First-principles data

According to PBEsol on r2SCAN geometries, one impact of a neutral 25 eV Ar atom on surface obtained by adding 10.2 Cl atoms per nm² to pristine Si(100) with tilted dimers in p(2×2) order (incident along the normal, on a line that passes 1.95 Å from Cl 1.1 Å below the top and 1.75 Å from Si 4.3 Å below the top, slab at 0 K) (remark: not checked against measurements; a longer run might end differently; one trajectory, not a mean) has an E(relaxed slab) + E(departed species at rest) − E(initial slab) − E(free projectile) of 0.64 eV.